When orthorhombic LiYC2N4 (space group Pbcn) is calculated with r2SCAN, the yttrium 4d occupation number per atom is 1.3, the centroid of the occupied Y 4d PDOS (E_VBM = 0) is -3.89 eV, the carbon 2p occupation number per atom is 1.9, the centroid of the occupied C 2p PDOS (E_VBM = 0) is -4.67 eV, the nitrogen 2p occupation number per atom is 4.0 and the centroid of the occupied N 2p PDOS (E_VBM = 0) is -3.14 eV. When tetragonal Ag4Pd4Mg (space group I4/mmm) is calculated with r2SCAN, the palladium 4d occupation number per atom is 9.5, the Pd 4d-band center vs. E_F (occupied states) is -2.18 eV, the silver 4d occupation number per atom is 9.9 and the Ag 4d-band center vs. E_F (occupied states) is -4.68 eV.